{"compound": "orthorhombic RhNi₃", "space_group": "Pmmn", "method": "GGA-PBEsol", "incompressibility [GPa]": 238}
{"compound": "monoclinic ScCuSSe", "space_group": "C2/m", "system": "(100) slab, slab thickness = 12.4 Å", "method": "GGA-PBEsol", "electron affinity χ [eV]": 4.20}
{"compound": "Y3CoNi2", "space_group": "P4/mmm", "system": "neutral Co-on-Y antisite (next to 8 Ni), 24-atom cell", "method": "GGA-PBEsol", "average nearest-neighbor outward relaxation at the defect site [Å]": -0.394, "largest atomic shift in the host crystal [Å]": 0.394}
{"compound": "orthorhombic MgPt₇Ge₂Bi₂", "space_group": "Fmmm", "method": "GGA-PBEsol", "DOS within ~0.4 eV of EF [states/eV per atom]": 0.546}
{"compound": "monoclinic Ga₄TeS₃", "space_group": "Cm", "system": "2D slab, 2-layer", "method": "PET-OMAD-S+D3(BJ) (machine-learned potential)", "cleavage energy [J m⁻²]": 0.45}
{"compound": "Nb4Mo3Cr", "space_group": "P4/mmm", "system": "(110) surface, 4.5 Å film", "method": "HSE", "remark": "doubtful", "work function [eV]": 4.43}
{"compound": "Hf3Ta3Zr2V", "space_group": "R3", "method": "DFT-LDA", "DOS within ~0.4 eV of EF [states/eV per atom]": 1.308}
{"compound": "Na3NbS2Se2", "space_group": "Fmm2", "system": "Bi substituting for Se, 1 in 8", "method": "DD-RSH-CAM", "calculated energy gap between occupied and unoccupied states [eV]": 1.179, "total magnetic moment per cell [μB]": 1, "maximum atom-resolved spin moment [μB]": 0.336}
{"compound": "cubic NaAg₃HfS₄", "space_group": "P-43m", "system": "Mg atom occupying a Na lattice site, 1-in-4 replacement", "method": "GGA-PBEsol", "calculated width of the largest electronic gap close to EF [eV]": 1.191, "calculated energy gap between occupied and unoccupied states [eV]": 0.000}
{"compound": "NiPdTi2", "space_group": "Pm", "method": "GGA-PBEsol", "remark": "doubtful: the cell and its end members may not have kept one structure", "energy relative to the composition-weighted average of NiTi and PdTi in their P21/m forms [meV atom⁻¹]": 44.37}
{"compound": "Nb4AlGeC2", "space_group": "P-6m2", "system": "(11-20) surface, 7.9 Å film", "method": "rev-vdW-DF2", "calculated band gap [eV]": 0.00}
{"compound": "Ag2GeTe3", "space_group": "Cmc21", "system": "(010) surface, 11.4 Å film", "method": "HSE", "calculated min. direct gap [eV]": 1.198}